DFT results

HCOOH adsorbate on the (101) surface of α-cristobalite SiO2 bearing 2.4 Me3SiO– and 2.4 OH groups per nm², coverage 0.61 per nm², intact; r2SCAN+rVV10 (remark: distant slab atoms move, so it may depend on the cell's size; one of several forms of this termination; at best metastable, as a reacted form is lower in r2SCAN+rVV10); deformation energy of the substrate: 0.17 eV; energy cost of distorting the adsorbate from its free geometry to its adsorbed geometry: 0.04 eV; interaction energy of the strained adsorbate and surface in the distortion/interaction analysis: -0.99 eV; nonlocal dispersion contribution to the adsorption energy: -0.24 eV; ΔE_ZPE on adsorption: 0.04 eV; largest harmonic wavenumber of the adsorbed species: 3172 cm^-1